Compound, Symmetry, Functional, Bulk modulus K [GPa]
Sc3TlB, Pm-3m, DFT (r2SCAN), 82